Simulation summary

HSE06 predicts that TaCaBaN<sub>3</sub> (Cmcm, no. 63) has a computed band gap of 2.95 eV.

r²SCAN gives Cu4AgAl3 (Pmma) a n(Cu 3d) per atom summed over filled states of 9.7, a centroid of the occupied Cu 3d PDOS (E<sub>F</sub> = 0) of -3.72 eV, a n(Ag 4d) per atom summed over filled states of 9.8, a centroid of the occupied Ag 4d PDOS (E<sub>F</sub> = 0) of -5.75 eV, a n(Al 3p) per atom summed over filled states of 2.7 and a centroid of the occupied Al 3p PDOS (E<sub>F</sub> = 0) of -4.20 eV.